{"formula": "zircon-type HfSiO4", "case": "complex formed by the H interstitial and an Al-for-Si substitution, charge 0, atom: O with 1 H at 0.99 Å, 1 Al at 1.80 Å and 2 Hf at 2.20 to 2.40 Å, 1.0 Å from the defect", "xc": "r²SCAN", "QTAIM atomic charge of O in the ground state [e]": -1.43, "O Bader charge variation ΔQ with respect to the perfect lattice [e]": 0.05}